Formula  Space group  Case  Method  Remark  Result
Sr2Br3I  P-6m2, no. 187  -  PBEsol+D3  doubtful: it includes the strain energy of another functional's geometry  formation energy per atom -2.0 eV atom⁻¹
NaKI2  R-3m, no. 166  (11-20) slab, 7.1 Å thin film  HSEsol  -  calculated minimum vertical band gap 4.175 eV
elemental tin  -  thin film exposing the (001) face, about 9 Å thick, with arsenic in place of the outermost tin  WC  -  density of electronic states g(E) within roughly 0.2 eV on either side of the Fermi level 0.632 states/eV per atom
In3As2Sb  I-4m2  (100) surface, 6.6 Å film  SCAN  doubtful: it includes the strain energy of another functional's geometry  surface energy γ 0.5 J/m2